{"compound": "orthorhombic RbHS (rubidium bisulfide)", "space_group": "Cmcm", "system": "at 3 GPa, started as Cmcm", "method": "PBEsol", "lowest optical phonon at the zone centre (negative if imaginary) [cm⁻¹]": 55.28, "mean electronic relative permittivity": 3.405, "long-wavelength refractive index (mean over directions)": 1.845}
{"compound": "trigonal Ta2WSiC4", "space_group": "P3m1", "system": "-0.8% biaxial strain in the (0001) plane", "method": "PBEsol", "lowest optical phonon at the zone centre (negative if imaginary) [cm⁻¹]": 52.78}
{"compound": "monoclinic HfVSi2O7", "space_group": "C2", "system": "at 1.5 GPa", "method": "HISS", "net magnetic moment [μB per atom]": 0.27}
{"compound": "lithium niobite (LiNbO2)", "system": "+2% biaxial strain in the (10-10) plane", "method": "PBEsol", "calculated band gap [eV]": 1.47}
{"compound": "Nb2Ru", "space_group": "I4/mmm", "method": "HSE06", "calculated band gap [eV]": 0.00}
{"compound": "hexagonal MgO (magnesium monoxide)", "space_group": "P63mc", "system": "on the lattice of ZnO", "method": "PBEsol", "lowest optical phonon at the zone centre (negative if imaginary) [cm⁻¹]": 46.51}
{"compound": "In2Al2SbAs3", "space_group": "P-4m2", "system": "-0.75% uniaxial strain along [001]", "method": "SCAN0", "calculated smallest direct gap [eV]": 1.934}
{"compound": "AgSn4", "space_group": "I4/mmm", "method": "r²SCAN", "remark": "doubtful", "density of states within about 0.2 eV of the Fermi level [states/eV per atom]": 0.444}